Simulation summary

1. tetragonal SnO, vanadium-on-Sn substitution: r2SCAN+rVV10 with HSE06 band edges (remark: an unsure finite-size correction; less sure for a partly filled d or f shell; this method missed its lab check) (+/0) level relative to the valence band maximum 0.15 eV, (+/0) level's depth below the conduction band minimum 0.13 eV
2. amorphous InGaZnO_x (In/Ga/Zn molar ratio 5/1/6), In atom (bonded to 5 O; 3.91 Å from the defect) at an O vacancy holding one H (charge +1; as H on metal; the missing O was bonded to 2 In and 2 Zn; nearest metals Zn at 2.2 Å, In at 2.2 Å, Zn at 2.6 Å, Zn at 2.6 Å and In at 2.7 Å): r²SCAN (remark: not checked against measurements; a learned potential made the glass; without the cell's charged background, about 0.2 eV higher per unit of positive charge; with the core hole its sign may differ) ΔE_B(In 1s, initial state) with respect to the pristine-film In average 0.00 eV, initial-state ΔBE(In 1s) vs. the same atom without the defect 0.04 eV
3. gas-phase dissociation SiMe2F(NHSiMe3)⁺ → SiMe2(NHSiMe3) + F⁺: ωB97M-V//ωB97X-D3(BJ) (remark: not checked against measurements) dissociation energy (T = 0 K) 15.85 eV
4. alpha-Si₃N₄ [P31c], Ti interstitial (Tiᵢ): DD-RSH-CAM (remark: a lower state may be missing; this method missed its lab check on levels) emission linewidth at 300 K for hole capture by the +1 charge state 0.58 eV